[PET-OMat-S+D3(BJ) (machine-learned potential)] In4PAsSb2 (space group I-42m), neutral P interstitial, 32-atom cell, from the pure elements (remark: doubtful): formation enthalpy = 1.9 eV
[TM] Ti2Ge (space group P4/nmm), neutral H interstitial, 24-atom cell, Ti-rich (remark: doubtful: it includes the strain energy of another functional's geometry): formation enthalpy = -0.7 eV